Simulation summary

Formula, Space group, System, Functional, Result
Cd2AsBr, R3m, -, LDA, length of lattice vector a 4.394 Å; lattice constant c 20.92 Å; density ρ 5.407 g/cc; average nearest-neighbour interatomic distance 2.598 Å
Li5SbO, "F-43m, #216", in the unit cell of Li5BiO, PBEsol, calculated smallest valence-to-conduction band gap at the same k-point 0.694 eV
RuO4, "C2/c, #15", external pressure of 4 GPa, LDA, V/N 11.6 Å3/atom
ZnAu2GeS4, "I-42m, #121", external pressure of 6 GPa, PBEsol, length of lattice vector a 5.208 Å; density ρ 7.006 g/cc; average nearest-neighbour interatomic distance 2.287 Å; shortest S–neighbor distance in the first coordination shell 2.232 Å; first-shell S bond distance (max.) 2.424 Å; volumetric strain -6.453 %